Q: What does HSE06 on r2SCAN geometries give for an In atom (neighbours O at 2.12, 2.12 and 2.13 Å; nearest metal In at 3.25 Å; 2.36 Å from the defect) with the most spin in its sphere at an O vacancy (charge +1; the missing O was bonded to 3 In and 1 Ga; nearest metals In at 2.3 Å, Ga at 2.3 Å, In at 2.4 Å, In at 2.5 Å and In at 3.6 Å) in reduced-density amorphous InGaZnO4 (ρ = 4.75 g cm⁻³) (remark: not checked against measurements; a learned potential made the glass; this method's Ga and In couplings were 30 to 70% too small in two measured radicals; the isotropic part lacks core polarization; this form is never the stable one in HSE06)?
A: The isotropic ¹¹⁵In hyperfine coupling is 2591 MHz, the principal ¹¹⁵In hyperfine value (smallest in size) is 2511 MHz, the principal ¹¹⁵In hyperfine value (middle in size) is 2513 MHz and the principal ¹¹⁵In hyperfine value (largest in size) is 2750 MHz.